DFT results

| Formula | Symmetry | System | Method | Remark | Result |
|---|---|---|---|---|---|
| a 3-atom In cluster on bare Si(100), with buckled dimers (p(2×2)) | - | lowest flat-lying form | r2SCAN+rVV10 | - | shortest In-In distance within the cluster 2.91 Å; shortest distance to a surface Si atom 2.65 Å; net Bader charge on the cluster 0.94 e; net Hirshfeld spin moment on the cluster 0.2 μB; adhesion energy against the free cluster frozen in this shape (positive if bound) 6.53 eV |
| a-In–Ga–Zn–O with cation ratio In:Ga:Zn = 1:2:1 | - | O atom (bonded to 1 In and 2 Zn; to 1 In, 1 Ga and 2 Zn without the defect; 2.49 Å from the defect) at an O vacancy with two H 2.2 and 4.7 Å away (charge +2; as one H on metal and a hydroxyl; the missing O was bonded to 2 In, 1 Ga and 1 Zn; the metals nearest to the vacant site are Zn at 2.0 Å, Ga at 2.1 Å, In at 2.5 Å, In at 2.9 Å and Ga at 3.2 Å) | LAK on r2SCAN geometries | such values missed their lab check; a learned potential made the glass | quadrupole coupling C_Q of ¹⁷O 4.64 MHz |
| cluster of 3 Mn atoms on a single layer of 1T-HfS2 | - | not reacted with the substrate | rev-vdW-DF2 | the same calculation in r2SCAN+rVV10 missed its lab check; its magnetic state differs between methods; the flat form isn't level | energy of the heaped or upright form less the flat-lying form 0.50 eV |
| reaction Ir(MeCp)(chd)* → Ir(chd)* + (MeCp)* on Ir(211) precovered with 5.5 H per nm² | - | 1.82 nm² cell, chd: 1,3-cyclohexadiene | rev-vdW-DF2 | this method missed its lab check on clean surfaces' barriers | energy of the transition state relative to the gas-phase reactant -3.38 eV |
| single Co adatom on the Mo_0.75Ti_0.25 top layer of Mo(110) | - | - | r2SCAN+rVV10 | functionals disagree on its spin; the added element's arrangement is assumed | distance to the nearest Mo atom (at the easiest hop's saddle) 2.37 Å; height above the clean surface's outermost atom (at the easiest hop's saddle) 1.86 Å; Bader charge (at the easiest hop's saddle) -0.30 e; magnitude of its Hirshfeld spin moment (at the easiest hop's saddle) 1.99 μB |
| gas-phase ion-pair formation e⁻ + Sc(OH)(OEt)2 → Sc(OEt)2⁺ + OH⁻ + e⁻ | - | - | PBE0-D3(BJ)//ωB97X-D3(BJ) | not checked against measurements | thermochemical threshold energy at 0 K 9.23 eV |
| dissociation of adsorbed RhH(PF3)4 to adsorbed RhH(PF3)3 and PF3 on the Rh(111) surface with CO preadsorbed at a coverage of 5.7 nm⁻² | - | slab cell with a surface area of 1.57 nm² | harmonic transition-state theory on optB88-vdW//rev-vdW-DF2 | the same calculation in rev-vdW-DF2 missed its lab check on clean surfaces' barriers; may be too fast, as any rise to the separated fragments isn't counted | log10 of the forward rate constant in s⁻¹ (200 °C) 12.1; log10 of the forward rate constant in s⁻¹ (300 °C) 12.2; log10 of the forward rate constant in s⁻¹ (400 °C) 12.3 |
| a-InGaZnO4 (6.9 OH/nm²) | - | surface O atom (bonded to Ga and In, and to Ti of the adsorbate; 0.4 Å below the adsorbate-free surface's top heavy atom) beside the adsorbed product of the step O-Ti(NMe2)3* + H2O → O-Ti(NMe2)2(OH)* + HNMe2 (earlier: Ti(NMe2)4 binds at O-H and loses NMe2 as HNMe2), adsorbate coverage of 0.86 per nm² | r2SCAN on r2SCAN+rVV10 geometries | one small patch, and a learned potential made the glass; the surface is metastable, as it has a lower form; the product may have lower forms | Bader charge of O (ground state) -1.25 e; Bader charge of O (with the core hole, counting its charge) -0.78 e |
| rutile GeO2 (P42/mnm) doped with Ta on 6.25% of the Ge sites (2.2×10²¹ cm⁻³) | - | non-SOC calculation, ordered array of neutral impurities, host at its undoped r2SCAN lattice constants | LAK on r2SCAN geometries | not checked against measurements | calculated mean energy of the majority-spin Ta d level in the gap (above the valence band edge) 3.13 eV; calculated bottom of the majority-spin Ta d level in the gap (above the valence band edge) 3.01 eV; calculated top of the majority-spin Ta d level in the gap (above the valence band edge) 3.21 eV; filling of the majority-spin Ta d level in the gap 99 %; share on Ta of the majority-spin Ta d level in the gap 77 % |
| TiAlN2 | I41/amd | I interstitial, I replaces N and the displaced N goes off-lattice (lowest-energy site), neighbours 3 Al/3 Ti/11 N | DFT-r2SCAN | - | shortest I-Al distance 2.38 Å; shortest I-Ti distance 2.42 Å; shortest I-N distance 2.84 Å; distance of I from the nearest ideal N site (a vacated one) 0.12 Å |
| a-In–Ga–Zn–O with cation ratio In:Ga:Zn = 2:1:2 | - | O atom (of a hydroxyl; neighbours Ga at 1.86 Å (which has 4 O), Zn at 2.00 Å (4 O); H at 0.975 Å; 0.97 Å from the defect) at interstitial H (charge +1; as a hydroxyl; nearest metals Ga at 2.4 Å, Zn at 2.4 Å, Ga at 2.9 Å, Zn at 3.0 Å and In at 3.3 Å) | DFT-r2SCAN | such values missed their lab check; a learned potential made the glass | quadrupole coupling C_Q of ¹⁷O -6.23 MHz; field-gradient asymmetry η 0.83 |
| the gas-phase dissociative electron attachment e⁻ + Nb(O)H(OiPr)2 → NbO(OiPr)2⁻ + H | - | - | B2GP-PLYP-D3(BJ)//ωB97X-D3(BJ) | not checked against measurements | thermochemical threshold energy at 0 K 2.30 eV |